According to r2SCAN+U, Fe5ZnO8 (I-4m2, no. 119) has a saturation magnetization of 1.23 T. Measurements on Zn0.5Fe2.5O4 (alloy, spinel, Fd-3m) find a saturation moment per atom of 0.829 μB.
At the r2SCAN+rVV10 level, CsCuAs (C2/m) shows a rigidity modulus of 12.3 GPa, an elastic modulus (E) of 31.8 GPa, a transverse contraction ratio of 0.29, a density ρ of 4.95 g/cm3, a modulus of hydrostatic compression of 23.7 GPa and an A^U of 3.1.
According to r2SCAN+rVV10, Pb5AuCl12 (C2/m) has a net magnetic moment μ of 0.00 μB/atom.
According to r2SCAN, Al2Cu2PtPdZr2 (P-4m2, no. 115) has a rigidity modulus of 32.7 GPa, an elastic modulus (E) of 91.8 GPa, a transverse contraction ratio of 0.40, a density ρ of 8.70 g/cm3, a modulus of hydrostatic compression of 159 GPa and an A^U of 0.62.
At the r2SCAN+rVV10 level, CrRbP2SeS6 (C2, no. 5) shows a density of states effective mass for electrons of 7.5 mₑ, an effective DOS N_c (T = 300 K) of 5.1e+20 per cm³, an energy separation to the next conduction band of the same spin of 0.05 eV, a m_h of 4.3 mₑ, a valence band DOS mass of 6.4 mₑ and a valence-band effective DOS at 300 K of 4.1e+20 per cm³.
According to r2SCAN+rVV10, KAsSe2 (Cc) has an energy spacing of the two uppermost valence bands of 0.00 eV.
At the r2SCAN+rVV10 shifted to the HSE06 gap level, BiRaO2Br (Cmcm, no. 63) shows a static index of refraction (electronic only) of 2.03, an electronic dielectric constant of 4.11, a RI at 589 nm of 2.08, a static electronic birefringence of 0.114, a birefringence at 589 nm of 0.126 and a V-number of 26.
At the r2SCAN+U level, TlCoTc2O8 (C2/m) shows a size of the spin moment per cobalt atom with spin-orbit interaction included of 2.46 Bohr magnetons, a size of the spin moment per technetium atom with spin-orbit interaction included of 0.17 Bohr magnetons and a total spin moment M_spin with spin–orbit coupling (SOC) of 2.00 μB per formula unit.
According to r2SCAN+rVV10, K2NaCdBr5 (Cmc21) has a computed minimum direct band gap of 3.24 eV.
According to r2SCAN, D03 Ta3W (Fm-3m) has a mean atoms-in-molecules (AIM) charge on Ta of 0.31 e and a mean atoms-in-molecules (AIM) charge on W of -0.93 e.
According to r2SCAN+U, CrCuF5 (C2/m, no. 12) has an electron occupation of the 3d subshell per copper atom of 9.1, a copper 3d band centre (filled states only, valence band top at zero) of -3.54 eV, an electron occupation of the 3d subshell per chromium atom of 3.8, a chromium 3d band centre (filled states only, valence band top at zero) of -2.09 eV, an electron occupation of the 2p subshell per fluorine atom of 5.7 and a fluorine 2p band centre (filled states only, valence band top at zero) of -3.70 eV.
At the r2SCAN level, CrBiS2 (R-3m, no. 166) shows an average interband dielectric loss factor ε″ over the 800–2500 nm band of 2.3.